Computed values

| crystal | case | functional | remark | oxygen-17 quadrupolar coupling C_Q [MHz] | asymmetry parameter of the nuclear quadrupole interaction |
|---|---|---|---|---|---|
| amorphous InGaZnO4 (cooled at 270 K/ps) | O atom (neighbours Zn at 1.93 Å (which has 4 O), Zn at 1.97 Å (3 O), In at 2.01 Å (4 O); 2.52 Å from the defect) at an O vacancy holding one H (charge -1; as H on metal; the missing O was bonded to 2 In, 1 Ga and 1 Zn; nearest metals Zn at 1.8 Å, In at 1.8 Å, Ga at 1.9 Å, In at 2.7 Å and Ga at 3.3 Å) | r2SCAN | such values missed their lab check; a learned potential made the glass; it may ionize in a larger cell; metals trap two of the electrons, and in HSE06 such forms are almost never as stable as charge +1; includes a lasting rearrangement of the glass; the sign means little, as η is near 1 | 4.67 | 0.92 |